ordered Mg₀.₇₅Zn₀.₂₅O [Cmmm, no. 65], aluminum at the magnesium position, Wyck. 2a, frac. coords. 0 0 0 by r²SCAN with HSE06 band edges => transition level above valence band (+1/0) 5.26 eV, transition level below conduction band (+1/0) 0.03 eV